Computed values

At the HSE06-D3(BJ)//r²SCAN+rVV10 level, a neutral Sn atom on Ga's site in hydrogen-terminated GaN(000-1) surface (H on three top atoms in four, 1.05 nm² cell) (remark: r2SCAN+rVV10 missed its lab check; its electronic state is in doubt; the polar slab has an unscreened field) shows an E_seg (layer 6 → layer 2), negative if favorable of 0.00 eV and an E(layer 4) − E(layer 6) of -0.14 eV.

According to rev-vdW-DF2//r²SCAN+rVV10, a neutral B atom on Ga's site in hydrogen-terminated GaN(000-1) surface (H on three top atoms in four, 1.05 nm² cell) (remark: r2SCAN+rVV10 missed its lab check) has an E_seg (layer 6 → layer 2), negative if favorable of -0.83 eV and an E(layer 4) − E(layer 6) of -0.07 eV.

According to RPBE//r²SCAN+rVV10, a neutral Sb atom on N's site in bare InN(0001)-2×2 surface with In adatoms (1.30 nm² cell) (remark: r2SCAN+rVV10 missed its lab check; includes a rearrangement of the surface; its electronic state is in doubt) has an E_seg (layer 6 → layer 2), negative if favorable of -2.10 eV and an E(layer 4) − E(layer 6) of -0.57 eV.